{"compound": "wurtzite GaN with Ca on 8.33% of the cation sites and Ta on 4.17% of the cation sites", "system": "stress-free, one quasi-random Ga42Ca4Ta2N48 cell, uniform polarization reversal through the layered hexagonal structure", "method": "PBEsol", "remark": "not checked against measurements", "switching barrier E_b [meV per formula unit]": 351.8, "energy difference between the reversed and initial states at fixed dopant positions [meV per formula unit]": 3.5, "spontaneous polarization P_s (half the switched charge along c) [μC/cm²]": 126.5}
{"compound": "wz-GaN with a cation-site Gd concentration of 8.33%", "system": "(0001)-oriented film at -1% biaxial strain, single Ga44Gd4N48 special quasirandom structure, lowest unconstrained polarization-switching path found for 48 formula units", "method": "r²SCAN+rVV10", "remark": "not checked against measurements", "switching barrier E_b [meV per formula unit]": 102.4}
{"compound": "polar orthorhombic (Pca21) ZrO2 with Ti on 6.25% of the cation sites", "system": "stress-free, one quasi-random Zr30Ti2O64 cell, uniform polarization reversal through the tetragonal structure", "method": "r2SCAN", "remark": "not checked against measurements", "switching barrier E_b [meV per formula unit]": 36.2, "energy difference between the reversed and initial states at fixed dopant positions [meV per formula unit]": 2.9, "spontaneous polarization P_s (half the switched charge along c) [μC/cm²]": 49.4}
{"compound": "wz-AlN:Ca,Ge with 8.33% Ca and 8.33% Ge as percentages of all cation sites", "system": "zero stress, one Al40Ca4Ge4N48 SQS supercell, best unconstrained minimum-energy path found for switching 48 f.u.", "method": "r2SCAN", "remark": "not checked against measurements", "switching barrier E_b [meV per formula unit]": 76.3}